Crystal, System, Method, Remark, Initial-state oxygen 1s core-electron binding energy minus its mean value in the film without defects [eV], Change in the atom's initial-state O 1s binding energy on introducing the defect [eV]
Ga2O3 (amorphous), "O atom (bonded to 3 Ga; 3.89 Å from the defect) at interstitial H (charge +1; as a hydroxyl; nearest metals Ga at 2.4 Å, Ga at 2.5 Å, Ga at 2.5 Å, Ga at 2.6 Å and Ga at 3.0 Å)", r2SCAN, "not checked against measurements; a learned potential made the glass; without the cell's charged background, about 0.2 eV higher per unit of positive charge; with the core hole its sign may differ", 0.20, 0.08
amorphous In-Zn oxide (In:Zn = 1:1), "O atom (bonded to 2 In and 2 Zn; 2.79 Å from the defect) at interstitial H (charge -1; as H on metal; nearest metals Zn at 1.7 Å, Zn at 1.7 Å, Zn at 2.1 Å, In at 3.4 Å and Zn at 3.5 Å)", r2SCAN, "not checked against measurements; a learned potential made the glass; usually not the lowest form at this charge; includes a lasting rearrangement of the glass; without the cell's charged background, about 0.2 eV higher per unit of positive charge; with the core hole its sign may differ", 0.38, 0.07
amorphous In-Ga oxide (In:Ga = 2:1), "O atom (bonded to 1 In and 2 Ga; 2.57 Å from the defect) at an O vacancy holding one H (charge -1; as H on metal; the missing O was bonded to 2 In and 2 Ga; nearest metals In at 1.6 Å, In at 2.0 Å, Ga at 2.2 Å, Ga at 3.0 Å and Ga at 3.3 Å)", r2SCAN, "not checked against measurements; a learned potential made the glass; it may ionize in a larger cell; metals trap two of the electrons, and in HSE06 such forms are almost never as stable as charge +1; includes a lasting rearrangement of the glass; without the cell's charged background, about 0.2 eV higher per unit of positive charge; with the core hole its sign may differ", -0.27, -0.34
"amorphous mixed oxide of indium, gallium and zinc in the atomic proportions 4:1:1", "O atom (neighbours In at 2.03 Å (which has 5 O), In at 2.12 Å (5 O), In at 2.16 Å (5 O); 2.71 Å from the defect) at an O vacancy holding one H (charge +1; as H on metal; the missing O was bonded to 3 In; nearest metals In at 2.1 Å, In at 2.3 Å, In at 2.5 Å, In at 3.1 Å and In at 3.2 Å)", r2SCAN, "not checked against measurements; a learned potential made the glass; without the cell's charged background, about 0.2 eV higher per unit of positive charge; with the core hole its sign may differ", -0.41, 0.41
"amorphous mixed oxide of indium, gallium and zinc in the atomic proportions 2:1:2", "O atom (bonded to 2 In and 2 Ga; 3.93 Å from the defect) at interstitial H (charge -1; as a hydroxyl; nearest metals Zn at 2.4 Å, Zn at 2.5 Å, In at 2.7 Å, In at 2.9 Å and In at 3.0 Å)", r2SCAN, "not checked against measurements; a learned potential made the glass; it may ionize in a larger cell; metals trap two of the electrons, and in HSE06 such forms are almost never as stable as charge +1; includes a lasting rearrangement of the glass; without the cell's charged background, about 0.2 eV higher per unit of positive charge; with the core hole its sign may differ", 0.07, -0.15
In-Zn-O in the amorphous phase (In:Zn at. ratio 2:1), "O atom (bonded to 2 In and 2 Zn; 3.56 Å from the defect) at interstitial H (charge -1; as H on metal; nearest metals In at 1.8 Å, In at 2.1 Å, In at 2.4 Å, Zn at 3.0 Å and Zn at 3.1 Å)", r2SCAN, "not checked against measurements; a learned potential made the glass; usually not the lowest form at this charge; without the cell's charged background, about 0.2 eV higher per unit of positive charge; with the core hole its sign may differ", 0.07, -0.23
In-Zn-O in the amorphous phase (In:Zn at. ratio 5:1), "O atom (bonded to 3 In and 1 Zn; 3.66 Å from the defect) at interstitial H (charge +1; as a hydroxyl; nearest metals In at 2.6 Å, In at 2.7 Å, In at 2.8 Å, In at 2.9 Å and In at 3.0 Å)", r2SCAN, "not checked against measurements; a learned potential made the glass; without the cell's charged background, about 0.2 eV higher per unit of positive charge; with the core hole its sign may differ", 0.18, 0.04
Ga-Zn-O in the amorphous phase (Ga:Zn at. ratio 1:1), "O atom (bonded to 2 Ga and 2 Zn; to 2 Ga and 1 Zn without the defect; 2.70 Å from the defect) at an O vacancy (charge +2; the missing O was bonded to 2 Ga and 1 Zn; nearest metals Zn at 1.5 Å, Ga at 2.1 Å, Ga at 2.9 Å, Zn at 3.1 Å and Ga at 3.3 Å)", r2SCAN, "not checked against measurements; a learned potential made the glass; includes a lasting rearrangement of the glass; without the cell's charged background, about 0.2 eV higher per unit of positive charge; with the core hole its sign may differ", 0.79, 0.47